Computed values

HSE06 gives Y2Mo2O7 pyrochlore a calculated least direct gap of 1.41 eV and a density of 5.95 g/cm³.

r2SCAN+rVV10 gives Rb3Mo7S14F3 (space group P-6) a volume of 21.2 Å³ per atom.